Computed values

compound; system; theory; remark; E_ads − E_ads(clean surface), positive if weaker [eV]
SiHI₂ adsorbed on Si-terminated Mo₃Si(110) precovered with 14.8 F per nm²; 1.35 nm² cell; r2SCAN+rVV10//rev-vdW-DF2; "the same calculation in rev-vdW-DF2 missed its lab check on clean surfaces; the surface itself rearranges; the layer rearranges into a higher form than its reference, and a lower one may exist; an adsorbed state may be short-lived; the layer has a lower arrangement that the search missed; may include a further rebuilding of the surface"; 1.61
Ru(acac)2(CO)2 adsorbed on Ru(10-15) precovered with 10.6 B per nm²; 1.69 nm² cell, acac: acetylacetonate; RPBE//rev-vdW-DF2; "the same calculation in rev-vdW-DF2 missed its lab check on clean surfaces; the surface itself rearranges; an adsorbed state may be short-lived; the search may have missed a lower arrangement of the layer; the clean surface was searched harder than the layer; it binds differently on the clean surface"; 0.30
atomic O on Ir (111) pre-dosed with Me-amd at 2.5 nm⁻²; 1.61 nm² cell, Me-amd: N,N'-dimethylacetamidinate; rev-vdW-DF2; "this method missed its lab check on clean surfaces; the clean surface's cell may differ in width"; -0.04
MoO₂Br₂ on Si-terminated tetragonal MoSi₂(112) with 6.5 preadsorbed Br atoms per nm²; 1.24 nm² cell; rev-vdW-DF2; "this method missed its lab check on clean surfaces; the surface itself rearranges; it may split as it lands; an adsorbed state may be short-lived; the layer has a lower arrangement that the search missed"; 1.11